Computed values

At the r²SCAN level, a neutral Au vacancy (next to 1 Au, 1 In and 6 Sn) in PdAu3In3Sn3 in P3m1 (30-atom cell) shows a density of states within about 0.4 eV of the Fermi energy of 0.346 states/eV per atom.
According to r²SCAN, ordered In3Te2Se1.5S0.5 in P1, #1 has a density of states within about 0.4 eV of the Fermi energy of 0.223 states/eV per atom.